First-principles data

a-HfO<sub>2</sub> (6.7 OH/nm²), O atom (bonded to Mo; accepting an H bond from O) of intact adsorbed MoO2Cl2, coverage 0.84 per nm² / r²SCAN+rVV10 (remark: one small patch, and a learned potential made the glass) / bond distance R(O–Mo): 1.69 Å / acceptor···H separation in the H bond accepted from O–H: 1.99 Å / vertical distance above the highest heavy atom of the adsorbate-free surface: 0.2 Å